Computed values

When a 4-layer WSe2 slab with the stacking sequence AbA BcB CbC BcB (stacking listed bottom to top, anions in uppercase) is calculated with r2SCAN+rVV10 (remark: not checked against measurements), the zone-center VBM energy with the top-side vacuum level set to zero is -5.089 eV, the layer-resolved VBM weight (layer 1, numbered bottom to top) is 8 %, the layer-resolved VBM weight (layer 2, numbered bottom to top) is 39 %, the layer-resolved VBM weight (layer 3, numbered bottom to top) is 42 %, the layer-resolved VBM weight (layer 4, numbered bottom to top) is 11 % and the energy of the conduction band bottom at 0.53 of the Γ-to-K line with the top-side vacuum level set to zero is -3.825 eV. When a 5-layer stack of MoS2 in AbA CaC AbA BaB AbA stacking (stacking listed bottom to top, anions in uppercase) is calculated with DFT (LDA) (remark: not checked against measurements), the VBM relative to the vacuum level above is -5.453 eV and the CB edge position vs. top vacuum level is -4.640 eV. When two-layer PtS2 with antiparallel alignment and atomic planes ordered AbC AcB from bottom to top (under 4 GPa of vertical compressive stress, atomic planes lettered upward, capitals mark anions) is calculated with optB86b-vdW (remark: not checked against measurements), the VBM relative to the vacuum level above is -5.704 eV and the CB edge position vs. top vacuum level is -4.831 eV. When a bilayer of α-In2Se3-type Ga2S3 (fourfold side up) on α-In2Se3-type Ga2S3 (fourfold side down) in AbBcA CaBbC stacking (sites lettered from the bottom, anions in capitals) is calculated with r2SCAN+rVV10 (remark: not checked against measurements), the valence band maximum at 0.31 of the way from Γ to M relative to the upper vacuum level is -5.541 eV, the layer-resolved VBM weight (layer 1, numbered bottom to top) is 50 %, the layer-resolved VBM weight (layer 2, numbered bottom to top) is 50 %, the E_CBM at M w.r.t. the vacuum above the top surface is -3.528 eV, the layer-projected weight of the conduction band minimum (CBM) on layer 1 from the bottom is 50 % and the layer-projected weight of the conduction band minimum (CBM) on layer 2 from the bottom is 50 %. When a vdW heterobilayer (top layer HfSe2, bottom layer GaSe, parallel alignment, AbbA BcA stacking) (registry given bottom first, anions in caps, strained to a shared lattice constant a) is calculated with DFT (LDA) (remark: not checked against measurements), the VBM relative to the vacuum level above is -5.636 eV and the CB edge position vs. top vacuum level is -5.292 eV. When a 6-layer stack of BN in Ab Bc Ca Ab Bc Ca stacking (sites lettered from the bottom, anions in capitals) is calculated with rev-vdW-DF2 with spin-orbit coupling (remark: not checked against measurements), the valence band maximum at the K point with respect to the top-surface vacuum level is -5.339 eV, the layer-resolved VBM weight (layer 1, numbered bottom to top) is 100 %, the layer-resolved VBM weight (layer 2, numbered bottom to top) is 0.00 %, the layer-resolved VBM weight (layer 3, numbered bottom to top) is 0.00 %, the layer-resolved VBM weight (layer 4, numbered bottom to top) is 0.00 % and the layer-resolved VBM weight (layer 5, numbered bottom to top) is 0.00 %. We ran rev-vdW-DF2 with spin-orbit coupling on a vdW heterobilayer (top layer PtSe2, bottom layer SnS2, 0° twist, AbC BcA stacking) (registry given bottom first, anions in caps, strained to a shared lattice constant a) (remark: not checked against measurements) and found that its zone-center VBM energy with the top-side vacuum level set to zero is -5.640 eV, its layer-resolved VBM weight (layer 1, numbered bottom to top) is 0.00 %, its layer-resolved VBM weight (layer 2, numbered bottom to top) is 100 %, its E_CBM at M w.r.t. the vacuum above the top surface is -5.403 eV, its layer-projected weight of the conduction band minimum (CBM) on layer 1 from the bottom is 96 % and its layer-projected weight of the conduction band minimum (CBM) on layer 2 from the bottom is 4 %. We ran r2SCAN+rVV10 on two-layer InSe in parallel orientation (lower layer AbbA, upper layer BccB) (stacking listed bottom to top, anions in uppercase) (remark: not checked against measurements) and found that its valence band maximum with respect to the top-side vacuum level, at 0.15 of the Γ→K distance is -5.942 eV, its layer-resolved VBM weight (layer 1, numbered bottom to top) is 50 %, its layer-resolved VBM weight (layer 2, numbered bottom to top) is 50 %, its energy of the conduction band bottom at the zone centre with the top-side vacuum level set to zero is -4.415 eV, its layer-projected weight of the conduction band minimum (CBM) on layer 1 from the bottom is 48 % and its layer-projected weight of the conduction band minimum (CBM) on layer 2 from the bottom is 52 %. When few-layer MoSe2 (N = 4, stacking order AbA BcB CbC AcA) (stacking listed bottom to top, anions in uppercase) is calculated with r2SCAN+rVV10 (remark: not checked against measurements), the zone-center VBM energy with the top-side vacuum level set to zero is -5.208 eV, the layer-resolved VBM weight (layer 1, numbered bottom to top) is 9 %, the layer-resolved VBM weight (layer 2, numbered bottom to top) is 41 %, the layer-resolved VBM weight (layer 3, numbered bottom to top) is 41 %, the layer-resolved VBM weight (layer 4, numbered bottom to top) is 9 % and the energy of the conduction band bottom at 0.56 of the Γ-to-K line with the top-side vacuum level set to zero is -4.083 eV. When a stack of α-In2Se3 (fourfold side down), α-In2Se3 (fourfold side down) and α-In2Se3 (fourfold side up) (bottom to top) in AbBcA BaAcB AcBbA stacking (sites lettered from the bottom, anions in capitals) is calculated with DFT (LDA) (remark: not checked against measurements; rough, as the gap is nearly or fully closed), the VBM relative to the vacuum level above is -5.013 eV and the CB edge position vs. top vacuum level is -5.208 eV. We ran rev-vdW-DF2 on a 4-layer stack of H-MoTe2 in AbA BcB AbA BaB stacking (stacking listed bottom to top, anions in uppercase) (remark: not checked against measurements) and found that its VBM relative to the vacuum level above is -4.970 eV and its CB edge position vs. top vacuum level is -4.143 eV. We ran DFT (r2SCAN) on monolayer SnSe in the SnS structure (with +2% strain applied along armchair at constant zigzag lattice parameter, initialized polar and then relaxed) (remark: not checked against measurements) and found that its VBM relative to the vacuum level above is -4.833 eV and its CB edge position vs. top vacuum level is -3.272 eV. We ran HSE06 on r2SCAN+rVV10 geometries on a bilayer of WSSe (S-W-Se from the bottom) on MoSSe (Se-Mo-S from the bottom) in AbA CaC stacking (registry given bottom first, anions in caps, strained to a shared lattice constant a) (remark: not checked against measurements) and found that its zone-center VBM energy with the top-side vacuum level set to zero is -4.984 eV, its layer-resolved VBM weight (layer 1, numbered bottom to top) is 44 %, its layer-resolved VBM weight (layer 2, numbered bottom to top) is 56 %, its CBM at K vs. vacuum (top surface) is -3.587 eV, its layer-projected weight of the conduction band minimum (CBM) on layer 1 from the bottom is 100 % and its layer-projected weight of the conduction band minimum (CBM) on layer 2 from the bottom is 0.00 %. When an SnS-type monolayer of SnTe (at -2% biaxial strain, relaxed from a polar start) is calculated with DFT (LDA) (remark: not checked against measurements; it has no polar well), the VBM relative to the vacuum level above is -3.824 eV and the CB edge position vs. top vacuum level is -3.442 eV. When a 5-layer stack of GaSe in AbbA CaaC AbbA CaaC AbbA stacking (stacking listed bottom to top, anions in uppercase) is calculated with DFT (LDA) (remark: not checked against measurements), the VBM relative to the vacuum level above is -5.276 eV and the CB edge position vs. top vacuum level is -4.168 eV. When a 5-layer stack of WS2 in AbA BcB AbA BcB CaC stacking (stacking listed bottom to top, anions in uppercase) is calculated with HSE06 on r2SCAN+rVV10 geometries (remark: not checked against measurements), the zone-center VBM energy with the top-side vacuum level set to zero is -5.586 eV, the layer-resolved VBM weight (layer 1, numbered bottom to top) is 5 %, the layer-resolved VBM weight (layer 2, numbered bottom to top) is 23 %, the layer-resolved VBM weight (layer 3, numbered bottom to top) is 33 %, the layer-resolved VBM weight (layer 4, numbered bottom to top) is 30 % and the layer-resolved VBM weight (layer 5, numbered bottom to top) is 9 %. When NbOI2-type monolayer NbOI2 (biaxial strain ε = -2%, relaxation started from a polar configuration) is calculated with HSE06 on r2SCAN+rVV10 geometries (remark: not checked against measurements; it has no polar well), the zone-center VBM energy with the top-side vacuum level set to zero is -5.736 eV and the CBM at Y vs. vacuum (top surface) is -4.221 eV. We ran optB86b-vdW on a 3-layer stack of GaS in AbbA CaaC AccA stacking (stacking listed bottom to top, anions in uppercase) (remark: not checked against measurements) and found that its VBM relative to the vacuum level above is -5.971 eV and its CB edge position vs. top vacuum level is -4.072 eV. We ran optB86b-vdW on a stack of α-In2Se3-type In2S3 (fourfold side up), α-In2Se3-type In2S3 (fourfold side up) and α-In2Se3-type In2S3 (fourfold side down) (bottom to top) in AcBbA BaCcB CaAbC stacking (stacking listed bottom to top, anions in uppercase) (remark: not checked against measurements; rough, as the gap is nearly or fully closed) and found that its VBM relative to the vacuum level above is -6.132 eV and its CB edge position vs. top vacuum level is -6.173 eV. We ran r2SCAN+rVV10 on monolayer H-MoTe2 on a polar monolayer of CuInP2S6 (√3×√3 on 1×1 cells, rotated by 30°, the polar layer strained to fit, the polar layer's dipole away from H-MoTe2, which lies on its side without the Cu) (remark: not checked against measurements) and found that its valence band maximum relative to the vacuum above (at Γ in the supercell's folded zone) is -5.079 eV, its layer-resolved VBM weight (layer 1, numbered bottom to top) is 0.00 %, its layer-resolved VBM weight (layer 2, numbered bottom to top) is 100 %, its CBM at Γ of the folded supercell Brillouin zone, referenced to the top vacuum level is -4.466 eV, its layer-projected weight of the conduction band minimum (CBM) on layer 1 from the bottom is 94 % and its layer-projected weight of the conduction band minimum (CBM) on layer 2 from the bottom is 6 %. When a GaSe-like AlS monolayer supported by a monolayer of polar α-phase In2Se3 (2×2 on √3×√3 cells, rotated by 30°, the polar layer strained to fit, the polar layer's dipole away from GaSe-type AlS, which lies on its sixfold side) is calculated with optB86b-vdW (remark: not checked against measurements), the VBM relative to the vacuum level above is -6.227 eV and the CB edge position vs. top vacuum level is -5.609 eV. We ran DFT (LDA) on the AbC AbC stacking configuration of the parallel PtSe2-on-HfSe2 bilayer (registry given bottom first, anions in caps, strained to a shared lattice constant a) (remark: not checked against measurements) and found that its VBM relative to the vacuum level above is -5.615 eV and its CB edge position vs. top vacuum level is -5.392 eV. When monolayer NbOBr2 in the NbOI2 structure (at -2% strain along the metal-oxygen chain axis with the other axis held, relaxed from a polar start) is calculated with DFT (r2SCAN) (remark: not checked against measurements; it has no polar well), the VBM relative to the vacuum level above is -5.988 eV and the CB edge position vs. top vacuum level is -4.990 eV. When a trilayer with MoSe2 as the bottom and middle layers, WSe2 as the top layer and AbA BaB AcA stacking order (registry given bottom first, anions in caps, strained to a shared lattice constant a) is calculated with rev-vdW-DF2 (remark: not checked against measurements), the VBM relative to the vacuum level above is -5.250 eV and the CB edge position vs. top vacuum level is -4.242 eV. We ran HSE06 on r2SCAN+rVV10 geometries on monolayer NbOCl2 in the NbOI2 structure (at +2% strain along the metal-oxygen chain axis with the other axis held, relaxed from a polar start) (remark: not checked against measurements) and found that its valence band maximum relative to the vacuum above (at 0.75 of the way from X to S) is -6.734 eV and its CBM at Y vs. vacuum (top surface) is -4.684 eV. When a Janus Te–W–S monolayer (H-WSTe) placed Te face down on single-layer MoSe2 with the AbA CbC stacking pattern (registry given bottom first, anions in caps, strained to a shared lattice constant a) is calculated with DFT (LDA) (remark: not checked against measurements), the VBM relative to the vacuum level above is -6.052 eV and the CB edge position vs. top vacuum level is -5.233 eV. When a bilayer of GaSe-type In2SSe (S-In-In-Se from the bottom) on InSe in AbbA BccB stacking (sites lettered from the bottom, anions in capitals, strained to a common lattice) is calculated with rev-vdW-DF2 (remark: not checked against measurements), the VBM relative to the vacuum level above is -5.813 eV and the CB edge position vs. top vacuum level is -4.829 eV. We ran r2SCAN+rVV10 on two-layer SnSe2 with antiparallel alignment and atomic planes ordered AbC AcB from bottom to top (εxx = εyy = +2%, atomic planes listed from the bottom, A/B/C for anions and a/b/c for cations) (remark: not checked against measurements) and found that its valence band maximum at 0.33 of the way from Γ to M relative to the upper vacuum level is -6.449 eV, its layer-resolved VBM weight (layer 1, numbered bottom to top) is 60 %, its layer-resolved VBM weight (layer 2, numbered bottom to top) is 40 %, its E_CBM at M w.r.t. the vacuum above the top surface is -5.422 eV, its layer-projected weight of the conduction band minimum (CBM) on layer 1 from the bottom is 35 % and its layer-projected weight of the conduction band minimum (CBM) on layer 2 from the bottom is 65 %. When a van der Waals heterostructure of monolayer MoSe2 on polar monolayer Ga2Se3 (α-In2Se3 structure) ((2×2)/(√3×√3)R30° supercell, polar layer strained to match, polarization pointing away from MoSe2 on its octahedral side) is calculated with optB86b-vdW (remark: not checked against measurements), the VBM relative to the vacuum level above is -5.491 eV and the CB edge position vs. top vacuum level is -5.023 eV. We ran rev-vdW-DF2 on a parallel bilayer of SnS2 on H-MoTe2 in AbA BcA stacking (registry given bottom first, anions in caps, strained to a shared lattice constant a) (remark: not checked against measurements) and found that its VBM relative to the vacuum level above is -5.510 eV and its CB edge position vs. top vacuum level is -5.261 eV. We ran rev-vdW-DF2 with spin-orbit coupling on a bilayer of WSSe (S-W-Se from the bottom) in AbA BaB stacking (stacking listed bottom to top, anions in uppercase) (remark: not checked against measurements) and found that its valence band maximum at the K point with respect to the top-surface vacuum level is -4.441 eV, its layer-resolved VBM weight (layer 1, numbered bottom to top) is 99 %, its layer-resolved VBM weight (layer 2, numbered bottom to top) is 1 %, its energy of the conduction band bottom at 0.55 of the Γ-to-K line with the top-side vacuum level set to zero is -3.668 eV, its layer-projected weight of the conduction band minimum (CBM) on layer 1 from the bottom is 8 % and its layer-projected weight of the conduction band minimum (CBM) on layer 2 from the bottom is 92 %. We ran optB86b-vdW on a van der Waals heterostructure of monolayer HfSe2 on polar monolayer In2S3 (α-In2Se3 structure) ((1×1) on (1×1), polar sheet strained to be commensurate, its out-of-plane polarisation away from the HfSe2 stacked on its six-fold coordinated side) (remark: not checked against measurements; rough, as the gap is nearly or fully closed) and found that its VBM relative to the vacuum level above is -5.625 eV and its CB edge position vs. top vacuum level is -5.568 eV.